DFT results

OSiY in R-3m, Sb(Si), 1 in every 14 substituted by vdW-DF-cx (remark: doubtful: it includes the strain energy of another functional's geometry) -> substitutional energy 1.1 eV
In5Al in Fmmm, Ge substituting for Al, 1 in 4 by r2SCAN (remark: doubtful: the cells may differ in a second way, such as a distortion that only some of them made, so their differences needn't come from the stated change) -> substitutional energy 0.2 eV